PBE predicts that Cr2 H2 O5 Sr3 (I4/mmm) has a magnetic moment of 0.00 μ_B/atom. r2SCAN predicts that Ge1 Lu1 Ti1 (P4/nmm) has an atomic volume of 19.9 Å³/atom. r2SCAN gives Os2TaGa (Fm-3m) a modulus of rigidity (G) of 143.2 GPa and a modulus of elasticity in tension of 369 GPa. r²SCAN+rVV10 gives B2 O3 Sn2 Te2 (P3) (spin-restricted) an atomic volume of 22.8 Å³/atom. r2SCAN gives Lu4Ta3Os9 (Pm-3m) a formation energy per atom of -0.23 eV per atom. PBE gives Eu1 In1 Pt2 (Pnma) a magnetic moment of 1.69 μ_B/atom. r²SCAN+rVV10 predicts that Ba1 I6 Ra2 (P-3m1) has an atomic volume of 48.7 Å³/atom. r2SCAN gives ScGa (Cmcm) a formation energy per atom of -0.68 eV per atom.